{"compound": "β-PbF2(111)", "system": "ligand transfer F* + SiCl2(CH3)2 → Cl* + SiFCl(CH3)2, which hands Cl to a top Pb atom (originally bonded to 7 F), 1.35 nm² cell", "method": "r²SCAN+rVV10", "remark": "may include a rearrangement of the surface", "Cl–Pb interatomic distance in the final state for the intended bonding pair [Å]": 3.08}